rev-vdW-DF2//r²SCAN+rVV10 predicts that the reaction TiBr4 → TiBr3* + Br* at a full inhibitor layer of aniline (bound by aniline → C6H6N* + ½ H2; 1.9 per nm²) on Ru(0001) (clean surface) (surface cell area 1.57 nm²) (remark: not checked against measurements; from a constrained structure, not a true saddle) has a saddle-point energy relative to the isolated reactants of -3.38 eV and a ΔE_TS = E_TS(with inhibitor) − E_TS(without inhibitor), best site on each surface of 0.35 eV.
ωB97M-V//r²SCAN+rVV10 gives the reaction O-H* + Ru(tmm)(CO)3 → O-Ru(CO)3(tmm·H)* (Ru(tmm)(CO)3 = tricarbonyl(trimethylenemethane)ruthenium) on hydroxylated m-HfO2(-111) (2.3 terminal OH/nm², 2.3 bridging OH/nm²) (surface cell area 1.31 nm²) (remark: r2SCAN+rVV10 missed its lab check on barriers; a lower path may exist; the reference surface relaxed to a lower form; the surface rearranged as it relaxed) a saddle-point energy relative to the isolated reactants of 0.65 eV.
optB88-vdW//r²SCAN+rVV10 predicts that the reaction Hf(NMe2)4 → C8H23HfN4* + H* (by C-H scission; Hf(NMe2)4 = tetrakis(dimethylamido)hafnium) at a full inhibitor layer of dichlorodimethylsilane (bound by SiMe2Cl2 → SiC2H6* + 2 Cl*; 2.0 per nm²) on W(110) (clean surface) (surface cell area 1.48 nm²) (remark: not checked against measurements; the inhibitors move aside, over an unknown barrier) has a saddle-point energy relative to the isolated reactants of -0.34 eV, an E_a from the adsorbed state of 0.58 eV, a ΔE_TS = E_TS(with inhibitor) − E_TS(without inhibitor), best site on each surface of 2.59 eV and an E(adsorbed products) − E(separated reactants) of -0.84 eV.
r²SCAN+rVV10 gives the reaction MoCl5 → MoCl4* + Cl* at a full inhibitor layer of octylphosphonic acid (bound by OctPO3H2 → PC8H18O3* + ½ H2; 5.0 per nm²) on clean TiN(100) (surface cell area 1.78 nm²) (remark: not checked against measurements; an unconfirmed saddle) a saddle-point energy relative to the isolated reactants of -0.42 eV and a ΔE_TS = E_TS(with inhibitor) − E_TS(without inhibitor), best site on each surface of 5.21 eV.
rev-vdW-DF2//r²SCAN+rVV10 gives the reaction [C4H9S]* + HfCp(OMe)3 → OMe* + [C4H9S]Hf(C5H5)(OMe)2 (HfCp(OMe)3 = (cyclopentadienyl)trimethoxohafnium) at a full inhibitor layer of butanethiol (bound by BuSH → C4H9S* + ½ H2; 6.1 per nm²) on Cu(111) (clean surface) (surface cell area 1.48 nm²) (remark: not checked against measurements; a surface atom is drawn up, over an unknown barrier; an inhibitor lifts off the surface, over an unknown barrier; from a constrained structure, not a true saddle) a saddle-point energy relative to the isolated reactants of 3.37 eV and an E_a from the adsorbed state of 3.76 eV.
rev-vdW-DF2//r²SCAN+rVV10 predicts that the reaction [C6H6N]* + HfCl4 → Cl* + [C6H6N]HfCl3 at a full inhibitor layer of aniline (bound by aniline → C6H6N* + H*; 2.7 per nm²), less one molecule per cell, on bare amorphous Al2O3 (1.11 nm² cell) (remark: not checked against measurements; from a constrained structure, not a true saddle; one patch of a glass that a learned potential made; the products lie above the transition state) has a saddle-point energy relative to the isolated reactants of 0.06 eV.
optB88-vdW//r²SCAN+rVV10 gives the reaction [C12H28NSi]* + MoCl5 → Cl* + [C12H28NSi]MoCl4* at a full inhibitor layer of (dimethylamino)dimethyl(octyl)silane (bound by SiMe2(nOct)(NMe2) → SiC12H28N* + ½ H2; 2.6 per nm²) on Mo(110) (clean surface) (surface cell area 1.54 nm²) (remark: not checked against measurements; from a constrained structure, not a true saddle; the top may be a constrained point on the way into the layer) a saddle-point energy relative to the isolated reactants of -0.45 eV.
rev-vdW-DF2//r²SCAN+rVV10 predicts that the reaction [C4H12NSi]* + Mo(MeCp)(CO)2(NO) → [C4H12NSi]Mo(MeCp)(CO)(NO)* + CO (Mo(MeCp)(CO)2(NO) = dicarbonyl(methylcyclopentadienyl)(nitrosyl)molybdenum) at a full inhibitor layer of bis(dimethylamino)dimethylsilane (bound by SiMe2(NMe2)2 + H* → SiC4H12N* + C2H7N; 2.1 per nm²), less one molecule per cell, on a-SiO2 slab with 4.1 surface OH per nm² (surface cell area 1.45 nm²) (remark: not checked against measurements; an unconfirmed saddle; one patch of a glass that a learned potential made; the reference layer relaxed to a lower form; the slab has a lower form) has a saddle-point energy relative to the isolated reactants of 1.55 eV and an E_a from the adsorbed state of 2.21 eV.
HSE06-D3(BJ)//r²SCAN+rVV10 gives the reaction MoOF3* + H2 → MoHOF2* + HF on amorphous MoO3 with 4.1 OH/nm² (native-oxide model for Mo) after O-H* + MoOF4 → O-MoOF3* + HF (surface cell area 1.46 nm²) (remark: not checked against measurements; from a constrained structure, not a true saddle; one patch of a glass that a learned potential made; the precursor's own reaction is doubtful) a saddle-point energy relative to the isolated reactants of 1.48 eV.